Calculations on BaCaAl (I4mm) with r²SCAN yield a colour CIELAB (L*) of 79, a colour CIELAB (a*) of 4, a colour CIELAB (b*) of 7 and a colour CIELAB (C*) of 8.

With r²SCAN, we obtain for SrAu5Si2Bi (P4/mmm) a colour CIELAB (L*) of 83, a colour CIELAB (a*) of -3, a colour CIELAB (b*) of -2 and a colour CIELAB (C*) of 3.

Calculations on Sr2PtGa10 (I4/mmm) with r²SCAN yield a colour CIELAB (L*) of 80, a colour CIELAB (a*) of 0.00, a colour CIELAB (b*) of -2 and a colour CIELAB (C*) of 2.

Calculations on Cs2Lu2Sb2S (I4/mmm) with r²SCAN+rVV10 yield a colour CIELAB (L*) of 61, a colour CIELAB (a*) of 2, a colour CIELAB (b*) of -4 and a colour CIELAB (C*) of 5.

With r²SCAN, we obtain for V6C2N (P-31m) a colour CIELAB (L*) of 81, a colour CIELAB (a*) of -1, a colour CIELAB (b*) of 3 and a colour CIELAB (C*) of 4.

With r²SCAN, we obtain for La3Ir3Ga2 (Cmcm) a colour CIELAB (L*) of 77, a colour CIELAB (a*) of -2, a colour CIELAB (b*) of 1 and a colour CIELAB (C*) of 2.

With r²SCAN, we obtain for V3CrRu4 (Pmmm) a colour CIELAB (L*) of 82, a colour CIELAB (a*) of 0.00, a colour CIELAB (b*) of -2 and a colour CIELAB (C*) of 2.

Calculations on La2MgAg3In4 (P-4m2) with r²SCAN yield a colour CIELAB (L*) of 76, a colour CIELAB (a*) of 3, a colour CIELAB (b*) of 3 and a colour CIELAB (C*) of 4.

With r²SCAN+rVV10, we obtain for Sn3SbTe2 (I4mm) a colour CIELAB (L*) of 88, a colour CIELAB (a*) of 4, a colour CIELAB (b*) of -2 and a colour CIELAB (C*) of 4.

With r²SCAN, we obtain for ZrTi2V (P4/mmm) a colour CIELAB (L*) of 76, a colour CIELAB (a*) of 1, a colour CIELAB (b*) of 0.00 and a colour CIELAB (C*) of 1.

Calculations on Sr3YB24 (Pmmm) with r²SCAN yield a colour CIELAB (L*) of 56, a colour CIELAB (a*) of -2, a colour CIELAB (b*) of -8 and a colour CIELAB (C*) of 9.

With r²SCAN, we obtain for Y2IrPtIn4 (Amm2) a colour CIELAB (L*) of 77, a colour CIELAB (a*) of 1, a colour CIELAB (b*) of 2 and a colour CIELAB (C*) of 2.